Calculated properties

formula & space group & system & functional & ΔEf [eV] \\
\hline
GeSi3 & P3m1 & neutral Si vacancy (site 4 of 6), 32-atom cell, Ge-rich & OFR2 & 3.29 \\